Q: What does PBEsol give for Hf$_{2}$NTi in Immm?
A: The density of states within about 0.2 eV of the Fermi level is 0.610 states/eV per atom and the mean Fermi velocity is 3.313 10⁵ m/s.

Q: What does r2SCAN give for the (11$\bar{2}$0) face of BaCuO$_{6}$Te in P312 (5.1 Å film)?
A: The density of states within about 0.2 eV of the Fermi level is 1.185 states/eV per atom.

Q: What does r2SCAN give for Au3Cu in Pmmn?
A: The density of states within about 0.2 eV of the Fermi level is 0.288 states/eV per atom.

Q: What does LDA give for the (001) face of MnPd$_{4}$ in I4/m (7.8 Å film) (remark: not the ground state)?
A: The density of states within about 0.2 eV of the Fermi level is 1.122 states/eV per atom, the spin polarisation near the Fermi level is 24.35 % and the largest spin moment on one atom is 3.952 μB.

Task: estimate the PBEsol result for the (010) face of Co$_{3}$Fe$_{2}$Mn in Cmmm (8.0 Å film).
Answer: density of states within about 0.2 eV of the Fermi level 1.127 states/eV per atom, spin polarisation near the Fermi level -26.98 % and largest spin moment on one atom 3.161 μB

Task: estimate the PBEsol result for the (101) face of PScTi in P4/nmm (13.1 Å film).
Answer: density of states within about 0.2 eV of the Fermi level 1.120 states/eV per atom

Q: What does r2SCAN give for the (10$\bar{1}$0) face of Ni$_{2}$SnZr in P6$_{3}$/mmc (3.7 Å film)?
A: The density of states within about 0.2 eV of the Fermi level is 0.702 states/eV per atom.

Q: What does LDA give for the (110) face of AgAu$_{5}$Zn$_{4}$ in P4/mmm (8.6 Å film)?
A: The density of states within about 0.2 eV of the Fermi level is 0.267 states/eV per atom.

Task: estimate the HSE06 result for the (10$\bar{1}$0) face of Ni$_{3}$Ta$_{2}$Zn in P6$_{3}$/mmc (4.2 Å film).
Answer: density of states within about 0.2 eV of the Fermi level 0.552 states/eV per atom

Q: What does PBEsol give for a (001)-oriented slab of GeNi$_{3}$Si$_{2}$ (about 8 Å thick ({101} on the underlying tetragonal axes), with Pd for the outermost Ni)?
A: The density of states within about 0.2 eV of the Fermi level is 0.450 states/eV per atom.

Task: estimate the r2SCAN result for the (100) face of cobalt distannide in I4/mcm (6.3 Å film).
Answer: density of states within about 0.2 eV of the Fermi level 0.711 states/eV per atom

Task: estimate the r2SCAN result for the (100) surface of CaRh2GaSi in P4/nmm (4.1 Å film).
Answer: density of states within about 0.2 eV of the Fermi level 0.629 states/eV per atom

Task: estimate the HSE06 result for a (110)-oriented slab of AgAl$_{3}$Y$_{4}$ (about 10 Å thick).
Answer: density of states within about 0.2 eV of the Fermi level 0.462 states/eV per atom

Task: estimate the v2-sregTM result for the (11$\bar{2}$0) face of AsSn$_{2}$Te in R$\bar{3}$m (8.4 Å film).
Answer: density of states within about 0.2 eV of the Fermi level 0.329 states/eV per atom

Q: What does PBEsol give for the (010) face of As$_{2}$SSc$_{3}$ in Immm (10.7 Å film) (remark: doubtful)?
A: The density of states within about 0.2 eV of the Fermi level is 0.256 states/eV per atom.

Task: estimate the r2SCAN result for the (100) face of MnPt$_{2}$Sc in I4/mmm (8.2 Å film).
Answer: density of states within about 0.2 eV of the Fermi level 0.540 states/eV per atom, spin polarisation near the Fermi level -5.00 % and largest spin moment on one atom 4.511 μB